At the r2SCAN level, rhombohedral V₃Mo₂(112̄0) (space group #166) (slab thickness = 6.3 Å) shows a surface energy of 2.98 J m⁻².